Q: What does r²SCAN+rVV10 give for Cd2TiO4 (C2/m) (remark: doubtful)?
A: The hole effective mass (harmonic mean over directions) is 1.139 m_0.

Q: What does HISS give for CuGaSTe (I212121)?
A: The hole effective mass (harmonic mean over directions) is 0.300 m_0, the G_Hill is 32.45 GPa, the Hill Young's modulus E_H is 83.44 GPa, the VRH Poisson's ratio is 0.286, the longitudinal sound speed in the polycrystalline material is 4.500 km s⁻¹ and the S-wave velocity of the polycrystalline material is 2.465 km s⁻¹.